DFT results

Formula	Space group	Theory	Result
Zr2FeZn3	R-3m	r2SCAN with spin–orbit coupling	m_orb(Zr) for M ∥ c -0.024 μB; m_orb(Fe) for M ∥ c 0.058 μB; Zr orbital magnetic moment (spin quantization axis along a) -0.020 μB; Fe orbital magnetic moment (spin quantization axis along a) 0.057 μB
TiCoNiCu	F-43m	r2SCAN with spin–orbit coupling	Ni orbital magnetic moment (spin quantization axis along a) 0.020 μB
RbCeMnO4	Imma	r2SCAN with spin–orbit coupling	Mn orbital magnetic moment (spin quantization axis along a) -0.017 μB
MgCrP2O7	P-1	r2SCAN with spin–orbit coupling	chromium orbital moment m_orb for the [0.03 1 0.09] spin direction -0.011 μB
Fe6Ga2Al	C2/m	r2SCAN with spin–orbit coupling	gallium orbital moment m_orb for the [−0.23 0 1] spin direction -0.002 μB; aluminum orbital moment m_orb for the [−0.23 0 1] spin direction -0.002 μB; μ_orb of Ga (spins ∥ b) -0.003 μB; μ_orb of Al (spins ∥ b) -0.002 μB
MoCoRu2	P4/mmm	r2SCAN with spin–orbit coupling	μ_orb of Ru (spins ∥ b) 0.027 μB; Ru orbital magnetic moment (spin quantization axis along a) 0.019 μB
RhPdPt6	P4/mmm	r2SCAN with spin–orbit coupling	m_orb(Rh) for M ∥ c 0.008 μB; m_orb(Pd) for M ∥ c -0.011 μB; Rh orbital magnetic moment (spin quantization axis along a) 0.034 μB; Pd orbital magnetic moment (spin quantization axis along a) -0.029 μB
MnRh6SiAs3	P-6m2	r2SCAN with spin–orbit coupling	m_orb(Mn) for M ∥ c 0.010 μB; Mn orbital magnetic moment (spin quantization axis along a) 0.015 μB
MgMnPd2	I4/mmm	r2SCAN with spin–orbit coupling	m_orb(Mn) for M ∥ c 0.011 μB; Mn orbital magnetic moment (spin quantization axis along a) 0.010 μB
FeNi3Pt12	P4/mmm	r2SCAN with spin–orbit coupling	m_orb(Fe) for M ∥ c 0.095 μB; Fe orbital magnetic moment (spin quantization axis along a) 0.076 μB
MoOF	P3m1	r2SCAN with spin–orbit coupling	m_orb(Mo) for M ∥ c -0.073 μB; m_orb(O) for M ∥ c 0.005 μB; m_orb(F) for M ∥ c 0.002 μB; Mo orbital magnetic moment (spin quantization axis along a) -0.053 μB; O orbital magnetic moment (spin quantization axis along a) 0.005 μB; F orbital magnetic moment (spin quantization axis along a) 0.002 μB
Mn3Rh3Pt2	Cmmm	r2SCAN with spin–orbit coupling	platinum orbital moment m_orb for the [0.92 1 0] spin direction -0.008 μB; m_orb(Pt) for M ∥ c 0.015 μB
MnCo3	Immm	r2SCAN with spin–orbit coupling	Mn orbital magnetic moment (spin quantization axis along a) 0.020 μB; μ_orb of Mn (spins ∥ b) 0.016 μB
SrFeCuAs2	I-4m2	r2SCAN with spin–orbit coupling	orbital magnetic moment of iron with spins along [1 −1 0] 0.068 μB; orbital magnetic moment of iron with spins along [110] 0.067 μB
LaMn2Al3	P6/mmm	r2SCAN with spin–orbit coupling	m_orb(La) for M ∥ c 0.010 μB; m_orb(Mn) for M ∥ c 0.000 μB; La orbital magnetic moment (spin quantization axis along a) -0.002 μB; Mn orbital magnetic moment (spin quantization axis along a) 0.010 μB
FeRh5Pd2	I4/mmm	r2SCAN with spin–orbit coupling	m_orb(Fe) for M ∥ c 0.054 μB; m_orb(Pd) for M ∥ c 0.020 μB; orbital magnetic moment of iron with spins along [110] 0.058 μB; orbital magnetic moment of palladium with spins along [110] 0.017 μB